Simulation summary

formula  symmetry  theory  remark  direct-transition absorption onset at α = 1 × 10⁴ cm⁻¹ [eV]  theoretical excess of the optical onset over the energy gap [eV]  direct-transition absorption onset at α = 10 × 10⁴ cm⁻¹ [eV]  α at 589 nm (direct transitions only) [per μm]  η_max of an ideal 0.5 μm thick solar cell (direct transitions only) [%]
NaLaBe2H8  P-3  r2SCAN shifted to the HSE06 gap  -  4.53  0.06  4.56  0.00  0.0
C26H38N4NiO4  P-1  r2SCAN+rVV10 shifted to the HSE06 gap  -  3.15  0.08  3.63  0.00  2.7
Cs2PS5  P-1  r2SCAN+rVV10 shifted to the HSE06 gap  -  3.28  0.04  4.16  0.00  2.3
C16H20N8O8Zn  P-1  r2SCAN+rVV10 shifted to the HSE06 gap  -  4.04  0.14  4.12  0.00  0.0
TlAlV2O8  C2/m  r2SCAN shifted to the HSE06 gap  -  3.97  0.44  4.54  0.00  0.1
FeAlF5  Immm  r2SCAN+U shifted to the HSE06 gap  -  7.15  2.53  8.39  0.00  0.0
DyErO2Te  P21/m  r2SCAN shifted to the HSE06 gap  4f levels left out  3.39  0.78  4.03  0.00  1.4
C10H11Cl5N2Re  P21/m  r2SCAN+rVV10 shifted to the HSE06 gap  -  3.10  0.17  4.41  0.00  2.4
RbZrVF7  Cmcm  r2SCAN+U shifted to the HSE06 gap  -  3.69  0.28  3.77  0.00  0.6
C6H20CuMnO16  P-1  r2SCAN+U+rVV10 shifted to the HSE06 gap  -  4.14  0.41  5.70  0.00  0.1
inverse spinel magnesium orthotitanate  Imma  r2SCAN shifted to the HSE06 gap  -  4.43  0.07  5.28  0.00  0.0
C24H30Ho2O18P6  P-1  r2SCAN+rVV10 shifted to the HSE06 gap  4f levels left out  5.02  0.11  5.10  0.00  0.0